With SevenNet-0+D3(BJ) (machine-learned potential), we obtain for MgZnCl4 (P2/m) an energy of formation of -1.65 eV/atom.